formula & system & theory & remark & result \\
\hline
Ir(111): cyclo[CCCH2CHCCHCH2CH]* → cyclo[CCCH2CHCCCH2CH]* + H* & - & r²SCAN+rVV10//rev-vdW-DF2 & the same calculation in rev-vdW-DF2 missed its lab check & Ea from the adsorbed reactant 0.53 eV \\
elementary step CF3C(O)O* + * → CF3* + CO2* on Rh(111) & - & r²SCAN+rVV10//rev-vdW-DF2 & the same calculation in rev-vdW-DF2 missed its lab check; the slab's lower magnetic state isn't used & Ea from the adsorbed reactant 1.76 eV \\
HBr* dissociation to Br* and H* on the Al/Sc-terminated Al3Sc(111) surface & - & r²SCAN+rVV10//rev-vdW-DF2 & the same calculation in rev-vdW-DF2 missed its lab check; the saddle is mainly another motion than the bond's breaking & Ea from the adsorbed reactant 0.01 eV; transition-state level on the energy profile, with the gas-phase reactant as zero -0.41 eV \\
Ta(NH2)Cl5*-to-Ta(HCl)(NH)Cl4* step on an ε-TaN(10-11) slab terminated by N atoms & - & RPBE//rev-vdW-DF2 & the barrier may be too low, as DFT didn't follow the whole path & Ea from the adsorbed reactant 1.44 eV \\
the reaction CHNH* → CNH* + H* on Si-terminated C49-TiSi2(021) (axes a < c < b) & - & rev-vdW-DF2 & this method missed its lab check & Ea from the adsorbed reactant 0.64 eV \\
dissociation of adsorbed CH3OH into adsorbed CH3 and OH on the Al-terminated RuAl(100) surface & - & rev-vdW-DF2 & this method missed its lab check; a structure isn't fully relaxed & Ea from the adsorbed reactant 0.92 eV; transition-state level on the energy profile, with the gas-phase reactant as zero 0.15 eV \\
MoO2Cl(a) → MoO2(a) + Cl(a) on the Mo(321) facet & - & rev-vdW-DF2 & this method missed its lab check & Ea from the adsorbed reactant 0.18 eV \\
the reaction cyclo[C(CH2CH3)(SiH)CHCHCHCH]* → cyclo[C(CH2CH3)(Si)CHCHCHCH]* + H* on Ru/Si-terminated CsCl-type RuSi(110) & - & rev-vdW-DF2 & this method missed its lab check & Ea from the adsorbed reactant 0.60 eV \\
NH2* decomposition into NH* and H* on ruthenium (0001) precovered with 5.9 NH nm⁻² & cell cross-section 1.02 nm^2 & optB88-vdW//rev-vdW-DF2 & the same calculation in rev-vdW-DF2 missed its lab check on clean surfaces' barriers; the layer rearranges into a lower form than its reference; counts from the reactant's rearranged layer & Ea from the adsorbed reactant 1.01 eV \\
loss of one H atom from adsorbed C2H6 to the surface, forming C2H5* and H*, on Al-terminated Al3Ti(110) & - & r²SCAN+rVV10//rev-vdW-DF2 & the same calculation in rev-vdW-DF2 missed its lab check & Ea from the adsorbed reactant 1.63 eV; transition-state level on the energy profile, with the gas-phase reactant as zero 1.43 eV \\
dissociation of Al(acac)Cl2* into Al(acac)Cl* and Cl* on Al/Rh-terminated RhAl(110) & acac: acetylacetonate & r²SCAN+rVV10//rev-vdW-DF2 & the same calculation in rev-vdW-DF2 missed its lab check & Ea from the adsorbed reactant 0.40 eV; transition-state level on the energy profile, with the gas-phase reactant as zero -1.57 eV \\
SiH3SiH2SiH2* dissociation to SiH3SiH2* + SiH2* on Si-terminated MoSi2(112) (tetragonal phase) & - & rev-vdW-DF2 & this method missed its lab check & Ea from the adsorbed reactant 0.61 eV \\